Within band alignment (HSE06, as a correction to r2SCAN+rVV10), the (11-20) surface of ZnGaAsS [R3m] is found to have a HSE06 driving force for photocatalytic H₂ evolution at pH 7 of 0.56 eV, a VBM offset below the O₂/H₂O redox level at pH 7 (HSE06) of 0.25 eV and a lower of the HER and OER driving forces at pH 7 for the most stable facet (HSE06) of 0.25 eV. The (0001) surface of Sn(SeO4)2 [P-3] (against: water) was studied in band alignment (HSE06, as a correction to r2SCAN), where its HSE06 driving force for photocatalytic H₂ evolution at pH 7 equals -2.50 eV, its VBM offset below the O₂/H₂O redox level at pH 7 (HSE06) equals 5.26 eV and its lower of the HSE06 driving forces for hydrogen and oxygen evolution at pH 7 equals -2.50 eV.